Simulation summary

| Formula | System | Method | Remark | net Bader charge of the carbon atom in the ground state [e] | Bader charge on core-ionised C, counting the hole's positive charge [e] | Core-hole-induced increase in the adsorbate's Bader electron count (overestimates CT) | Difference between the highest and lowest initial-state C 1s shifts of like atoms [eV] |
|---|---|---|---|---|---|---|---|
| amorphous SiO2 bearing 4.1 OH groups per square nanometer | C atom (in a molecule with no bond to the surface; bonded to H, 2 C and Ru; C-C 1.43 to 1.52 Å, C-Ru 2.18 Å; one of 4 alike) of intact adsorbed (benzene)(1,3-cyclohexadiene)ruthenium, θ = 0.69 nm⁻² | r²SCAN on r²SCAN+rVV10 geometries | one small patch, and a learned potential made the glass; the surface is metastable, as it has a lower form | -0.20 | -1.16 | 0.06 | 0.35 |